DFT results

monoclinic TiAu3Zn (space group C2/m) | DFT-r2SCAN | Bader volume averaged over Ti sites 10.9 Å3 | Bader volume averaged over Au sites 20.1 Å3 | Bader volume averaged over Zn sites 11.7 Å3
monoclinic Ag7Te3Se (space group Cm) | r²SCAN+rVV10 | plasma frequency 2.60 eV | rms electron group velocity at E_F 3.96 ×10⁵ m/s | resistivity–mean free path product (ρλ) 31.2 ×10⁻¹⁶ Ω m² | ħω_p,min 2.03 eV | maximum plasma frequency 3.10 eV | product of resistivity and electron mean free path along the most favourable axis 22.8 ×10⁻¹⁶ Ω m²
monoclinic Cu7Ag (space group C2/m) | DFT-r2SCAN | C46 -0.5 GPa
orthorhombic Y2PdO4 (space group Pbca) | DFT-r2SCAN | mass density 6.30 g cm⁻³